{"compound": "monoclinic ScNbO4 (scandium orthoniobate)", "space_group": "P21", "method": "GGA-PBEsol", "remark": "doubtful", "conduction-band effective mass [m0]": 2.69}
{"compound": "orthorhombic Ga2AlAs3", "space_group": "Imm2", "method": "LDA (VWN)", "conduction-band effective mass [m0]": 0.03}
{"compound": "GaTe (gallium monotelluride)", "system": "atomically thin sheet", "method": "revTPSS", "conduction-band effective mass [m0]": 0.27}
{"compound": "trigonal Cu2InScO4", "space_group": "P-3m1", "method": "DFT-LDA", "conduction-band effective mass [m0]": 0.49}
{"compound": "trigonal Ga4SeS3", "space_group": "P3m1", "system": "-0.75% (0001) biaxial strain", "method": "PBE+D3(BJ)", "remark": "doubtful", "conduction-band effective mass [m0]": 0.56}
{"compound": "orthorhombic H2SeO4", "space_group": "P212121", "system": "+1% axial strain along [010] at fixed cross-section", "method": "r2SCAN+rVV10", "conduction-band effective mass [m0]": 0.61}
{"compound": "monoclinic Zn2SO4", "space_group": "P2/c", "system": "+1.5% (001) biaxial strain", "method": "GGA-PBE", "conduction-band effective mass [m0]": 0.40}
{"compound": "rhombohedral YAlN2", "space_group": "R-3m", "system": "at the lattice parameters of YScN2", "method": "WC", "conduction-band effective mass [m0]": 0.35}
{"compound": "monoclinic MgZn3O4", "space_group": "Pm", "method": "GGA-PBEsol", "conduction-band effective mass [m0]": 0.19}
{"compound": "trigonal WMoSe2Te2", "space_group": "P3m1", "system": "[11-20] axis strained uniaxially by +0.75%", "method": "RPBE", "remark": "doubtful", "conduction-band effective mass [m0]": 0.57}
{"compound": "Pb2HfZrO6", "space_group": "I4mm", "system": "-2% biaxial strain in the (110) plane", "method": "r²SCAN", "conduction-band effective mass [m0]": 0.31}
{"compound": "Cs2PbSe3", "space_group": "C2/m", "system": "at 3 GPa", "method": "GGA-PBEsol", "remark": "doubtful: the gap is so narrow that the bands may be inverted", "conduction-band effective mass [m0]": 0.49}